At the SG4 level, TiVGe (P4/nmm) shows a volume of 15 Å³/atom.